We ran DFT (PBEsol) on AgSn in I4/m and found that its near-Fermi-level density of states (DOS, window half-width ≈ 0.2 eV) is 0.387 states/eV per atom.
When Cu_Ni (site 2 of 5) in Ni₅CoFe₅Mn in P4mm (x_Cu = 5%) is calculated with DFT (PBEsol), the a is 2.453 Å, the cell parameter along the c axis is 21.20 Å, the average bond length at the dopant site (12 nearest neighbors) is 2.488 Å and the relative change in mean atomic volume is 0.236 %.
We ran DFT (PBEsol) on the (112̄0) facet of KLaS₂ (potassium lanthanum sulfide) in R3̄m (film 4.2 angstroms in thickness) and found that its CBM depth below vacuum is 1.79 eV.
We ran r²SCAN+rVV10 on Zn_Cu (next to 1 Co, 1 Cu and 6 Sn) in Sn₆Cu₃Au₂Co in P3m1 (1 of 9 replaced) (remark: doubtful: it includes the strain energy of another functional's geometry) and found that its substitution energy E_sub is -0.01 eV.
When neutral interstitial vanadium in VPbAsO₆ in P312 (27-site supercell) is calculated with r²SCANh, the M_tot per cell is 5 μ_B and the maximum spin magnetic moment on a single atom is 1.851 μ_B.
We ran DFT (PBEsol) on the CoCaNaH₆(110) surface in F4̄3m (film 4.9 angstroms in thickness) and found that its surface energy is 0.57 J m⁻².
When AlInTiHf in P4mm is calculated with HSE12, the near-Fermi-level density of states (DOS, window half-width ≈ 0.4 eV) is 0.475 states/eV per atom.
We ran r2SCAN meta-GGA on V_Si⁰ (next to 5 Hf, 1 Mo and 3 Ta) in MoTaHf₂Si₂ in Pmn2₁ (24-site supercell) and found that its mean radial displacement of the defect's first coordination shell (positive outward) is -0.028 Å and its largest host-atom relaxation distance is 0.171 Å.
We ran SOGGA11 on AlAuAg₇GeSb in Cm and found that its near-Fermi-level density of states (DOS, window half-width ≈ 0.4 eV) is 0.330 states/eV per atom.
We ran PBEsol+DMFT on a neutral Ba interstitial in BaMoSbO6 in P312 (27-atom cell) and found that its largest long-lived d-shell local moment in the paramagnetic state is 1.066 μ_B and its largest instantaneous d-shell magnetic moment is 1.814 μ_B.
We ran DFT (PBEsol) on MgSc2Fe in P4/mmm (remark: doubtful) and found that its average Fermi velocity is 3.242 10⁵ m/s.
We ran HSE06 hybrid DFT on the MgCaBa₃(001) surface in Cmcm (film 6.2 angstroms in thickness) and found that its near-Fermi-level density of states (DOS, window half-width ≈ 0.2 eV) is 0.981 states/eV per atom.